Simulation summary

- gas-phase reaction ZnMe(OPh) → ZnMe + OPh: r²SCAN-D4//PBE0-D3(BJ) (remark: not checked against measurements) bond dissociation enthalpy at 298 K 296.3 kJ/mol
- gas-phase reaction WCl5(OH2) → WCl5 + H2O: CCSD(T)//PBE0-D3(BJ) (remark: spin-orbit coupling is treated only roughly) bond dissociation enthalpy at 298 K 57.7 kJ/mol
- gas-phase reaction Ni(C2Me2)(CO)3 → Ni(CO)3 + butyne, C2Me2: 2-butyne, butyne: 2-butyne: PBE0-D3(BJ) (remark: this method missed its lab check) bond dissociation enthalpy at 298 K 56.7 kJ/mol, entropy change of the reaction at 298 K and 1 bar 148 J/(mol K)
- gas-phase reaction TiCp2(OiPr)2 → TiCp2(OiPr) + OiPr: PBE0-D3(BJ) (remark: not checked against measurements) bond dissociation enthalpy at 298 K 262.3 kJ/mol, entropy change of the reaction at 298 K and 1 bar 213 J/(mol K)
- the gas-phase reaction Hf(NH2)(NMe2)3 → Hf(NMe2)3 + NH2: r²SCAN-D4//PBE0-D3(BJ) (remark: not checked against measurements) bond dissociation enthalpy at 298 K 421.6 kJ/mol
- gas-phase reaction Zr(NMe2)2(OiPr)2 → Zr(NMe2)(OiPr)2 + NMe2: r²SCAN-D4//PBE0-D3(BJ) (remark: not checked against measurements) bond dissociation enthalpy at 298 K 332.5 kJ/mol
- gas-phase reaction ZnCl(OSiH3) → ZnCl + OSiH3: CCSD(T)//PBE0-D3(BJ) (remark: not checked against measurements) bond dissociation enthalpy at 298 K 446.9 kJ/mol
- gas-phase reaction Y(OtBu)3 → Y(OtBu)2 + OtBu: ωB97M(2)//PBE0-D3(BJ) (remark: not checked against measurements) bond dissociation enthalpy at 298 K 461.5 kJ/mol
- gas-phase reaction SiF3(dmp) → SiF3 + dmp, dmp: 3-dimethylaminopropyl: ωB97M(2)//PBE0-D3(BJ) (remark: not checked against measurements) bond dissociation enthalpy at 298 K 436.4 kJ/mol
- gas-phase reaction Mg(OMe)2 → Mg(OMe) + OMe: ωB97M-V//PBE0-D3(BJ) (remark: not checked against measurements) bond dissociation enthalpy at 298 K 390.9 kJ/mol, Gibbs free energy of reaction at 298 K and 1 bar 346 kJ/mol, Gibbs free energy of reaction at 500 K and 1 bar 313 kJ/mol, Gibbs free energy of reaction at 700 K and 1 bar 280 kJ/mol
- gas-phase reaction Hf(NMe2)2 → Hf(NMe2) + NMe2: r²SCAN-D4//PBE0-D3(BJ) (remark: not checked against measurements) bond dissociation enthalpy at 298 K 378.4 kJ/mol
- gas-phase reaction WI3 → WI2 + I: ωB97M(2)//PBE0-D3(BJ) bond dissociation enthalpy at 298 K 299.6 kJ/mol